Simulation summary

a single Ta adatom at a close-packed step of fcc Co(100) was studied in r2SCAN+rVV10 (remark: the adatom is metastable, as it's lower once it enters or rearranges the surface), where its energy at the step's foot relative to the terrace equals -0.942 eV.
Al/Al(111), single adatom at an A-type step with alternating Al and Cu edge atoms was studied in DFT (PBEsol) (remark: the added element's arrangement is assumed), where its energy at the step's foot relative to the terrace equals -0.753 eV.
Within r2SCAN+rVV10, a single Zr atom adsorbed at a close-packed step of Ag(100) (remark: the adatom is metastable, as it's lower once it enters or rearranges the surface; functionals disagree on its spin) is found to have an energy at the step's foot relative to the terrace of -0.630 eV.
Within RPBE, a single Al adatom at an A step (with a square microfacet) of Rh(111) is found to have an energy at the step's foot relative to the terrace of -1.049 eV.